First-principles data

The band of the symmetric C-H stretch of CH3 bonded to C (2 modes per cell) at the reacting site after the step O-H* + Ru(EtCp)(dmpd) → O-Ru(dmpd)* + EtCpH (dmpd = 2,4-dimethylpentadienyl) on hydroxylated (101) face of α-cristobalite SiO2 with 4.9 OH nm⁻² present as single silanols (1.6 nm² cell) was studied in PBEsol (remark: the product may have lower forms), where its bond length averaged over the stretching bonds equals 1.104 angstrom.
Cd on Ga's site next to Zn on Ga's site in wurtzite GaN [P63mc] (charge -1, spin 1/2, about C1 symmetry) was studied in r2SCAN on HSE06 geometries, where its net spin magnetization summed over all Cd sites equals 0.04 electrons, its net spin magnetization summed over all Ga sites equals -0.01 electrons, its net spin magnetization summed over all N sites equals 0.94 electrons and its net spin magnetization summed over all Zn sites equals 0.03 electrons.